Crystal; Symmetry; Case; Method; Remark; Result
Ti3Ru; Immm; (010) surface, 8.9 Å film; LDA; -; work function 4.70 eV
Ba2MgAsSb (1 0 0) surface; Cmc21; 4.7 Å thin film; SG4; -; electron affinity 1.34 eV
LaIr2PdAl4; R-3m; (10-10) surface, 6.1 Å film; r2SCAN+SOC; -; density of states within about 0.2 eV of the Fermi level 0.554 states/eV per atom
ordered InSe0.75S0.25; P2/m; two-dimensional crystal, number of layers: 1; rVV10; doubtful; ionization energy 6.22 eV